Calculated properties

At the PBEsol+DMFT level, RuCu3Al8 in No. 221 shows a maximum PM-phase persistent d-shell moment of 0.109 Bohr magnetons and a max. d-shell μ_inst of 1.343 Bohr magnetons.